Computed values

beta-Si₃N₄, titanium-vacancy pair (Ti(Si)–Vac(N)), charge -3, spin 1, on the N site with 3 Si at a mean 1.74 Å, about Cs symmetry, nucleus: Si with 4 N at 1.67 to 1.74 Å, 4.96 Å from the atom with the most spin, mean of 2 alike / HSE06 (remark: the ground state is unsure) / Voronoi spin population of the atom 0.005 electrons / PAW-sphere s spin population of the atom 0.002 electrons / spin-up minus spin-down p occupation in the atom's PAW sphere 0.002 electrons
oxygen vacancy (V_O) close to the interface between amorphous Al₂O₃ and amorphous SiO₂, 0.5 Å from interface 2 in a-Al₂O₃, coordinated by 3 Al / HISS (remark: one site in one model; shallow levels aren't counted; includes a wider rearrangement of the stack; a lower structure may be missing) / energetically favored charge state with the Fermi level at the top of the valence band of amorphous Al₂O₃ 2 e / charge state of lowest formation energy at the conduction band minimum of amorphous Al₂O₃ 0.00 e
amorphous InGaZnO4 of low density (5.53 g/cm³), Ga atom (neighbours O at 1.83, 1.83 and 1.86 Å; H at 1.67 Å; nearest metal In at 3.02 Å; 1.67 Å from the defect) at an O vacancy holding one H (charge +1; as H on metal; the missing O was bonded to 2 In, 1 Ga and 1 Zn; nearest metals Ga at 1.7 Å, Zn at 2.0 Å, In at 2.6 Å, In at 2.9 Å and Ga at 3.2 Å) / LAK ΔSCF on r2SCAN geometries (remark: not checked against measurements; a learned potential made the glass; without the cell's charged background, about 0.2 eV higher per unit of positive charge) / Ga 2p XPS binding energy shift vs. the mean over Ga atoms in the defect-free film 0.61 eV
amorphous oxide with a metal composition of In:Ga:Zn = 1:3:6, Zn atom (neighbours O at 1.85, 1.91 and 2.02 Å; H at 1.76 Å; nearest metal Zn at 2.85 Å; 1.76 Å from the defect) at interstitial H (charge 0; as H on metal; nearest metals Zn at 1.8 Å, Zn at 1.8 Å, Ga at 2.4 Å, Ga at 2.7 Å and Zn at 3.0 Å) / HSE06 on r2SCAN geometries (remark: a learned potential made the glass; the structure isn't a minimum in HSE06; this form is never the stable one in HSE06) / integrated s spin density within the atom's PAW sphere -0.011 electrons / on-site p spin magnetisation within the PAW radius 0.016 electrons / d-projected spin population within the atomic PAW sphere 0.052 electrons
clean Mo(110), ordered monolayer of the alkyne C20H38 (R-C≡CH → RCC* + ½ H2, R = octadecyl), packing density 4.09 molecules/nm², 2 per supercell / rev-vdW-DF2 (remark: this kind of calculation missed its lab check; such tilts were far too large) / mean polar angle of the tail axes w.r.t. the surface normal 41.5 °
wurtzite Al₀.₆₇Sc₀.₃₃N with 16.7% Y on the cation sublattice, fully relaxed, one Al₂₄Sc₁₆Y₈N₄₈ SQS, uniform switching through the layered hexagonal (P6_3/mmc) structure / PBEsol / half the switched polarization along c 85.8 μC cm⁻²
bare (101) face of anatase-phase TiO₂, reaction SiMe3(NMe2) → SiMe3* + NMe2* (dissociative adsorption), 1.16 nm² supercell / r2SCAN+rVV10 (remark: this method missed its lab check on barriers) / E_a from the adsorbed state 0.78 eV / relative energy of the transition state (zero = separated reactants) -0.47 eV / reverse barrier height E_b,rev 0.86 eV / overall energy barrier (largest rise from any state to a later one) 0.78 eV
Ir in Fm3̄m, No. 225, freestanding 1.09 nm (110) film, slab of 8 atomic layers, ordered Cl adlayer (9.5 atoms/nm²) on the top surface / r²SCAN (remark: not checked against measurements; magnetic here, unlike the bulk, perhaps spuriously; the adsorbed atoms are so close that they probably repel and overlap) / [E(slab + n Cl) − E(slab) − (n/2) E(Cl₂)]/n without ZPE -1.64 eV